{"compound": "Ca2Au3Zn2", "space_group": "C2/m", "method": "r2SCAN", "electrons per atom (filled shells, Au 5d)": 9.8, "band centre from the Fermi level (filled shells, Au 5d) [eV]": -4.80, "electrons per atom (filled shells, Zn 3d)": 10, "band centre from the Fermi level (filled shells, Zn 3d) [eV]": -7.59}